Within mBEEF, Cd1 Se2 Sn1 (P3m1, #156) is found to have a calculated min. direct gap of 0.526 eV.
Within WC, Sr2SH2 (P-3m1) (+2.25% shear strain between [1-100] and [0001]) is found to have a median optical transition energy of 6.230 eV.